Calculated properties

With r2SCAN, we obtain for a substitutional Pd impurity at the Si site in Y5Si3 (P63/mcm, no. 193) (site fraction 1/12) an electronic DOS in a window of about ±0.4 eV centered on the Fermi energy of 0.634 states/eV per atom.
With HSE06, we obtain for Ti8Ta2Al4C5Cl (R3m, no. 160) (mid pair) (remark: doubtful: it includes the strain energy of another functional's geometry) a pair interaction energy E_int (negative values indicate attraction) of 0.373 eV.
Calculations on neutral interstitial O in Ga2MnWO8 (Cmmm, no. 65) (24-atom supercell) with PBEsol yield a total spin magnetic moment of the cell of 6 μB and a largest local magnetic moment (spin contribution) of 2.454 μB.
Calculations on Fe2Al (I4/mmm, no. 139) with HISS yield an electronic DOS in a window of about ±0.2 eV centered on the Fermi energy of 0.207 states/eV per atom, a spin polarization near the Fermi level of -0.20 % and a largest local magnetic moment (spin contribution) of 2.955 μB.
With r2SCAN, we obtain for Mg3Y4Ru2 (P2/m, no. 10) an electronic DOS in a window of about ±0.2 eV centered on the Fermi energy of 0.713 states/eV per atom.
Calculations on a 2D sheet of W2S3Te (C2/m, no. 12) (3 layers thick) with HISS yield a calculated E_g of 1.38 eV.
Calculations on the (100) surface of Na3VBr6 (C2) (13.4 Å film) with r2SCAN yield a magnetic moment per atom of 0.20 μ_B/atom.
Calculations on the (10-10) surface of Ti3AsSe3 (P63/m, no. 176) (t_film = 8.5 Å) with rMS-RPBEl (remark: doubtful: it includes the strain energy of another functional's geometry) yield a surface energy of 0.88 J m⁻².